DFT results

| Compound | Theory | Remark | Most favourable site energy per Re atom relative to bulk Re [eV] | Relative energy of the deepest site (zero: adatom on pristine sheet) [eV] |
|---|---|---|---|---|
| Re adatom on porous free-standing graphene lacking one six-atom ring, with 6 in-plane O atoms taking the place of the rim atoms | r²SCAN+rVV10 | this method missed its lab check; a lower state that displaces an atom of the sheet isn't counted | 5.62 | -2.18 |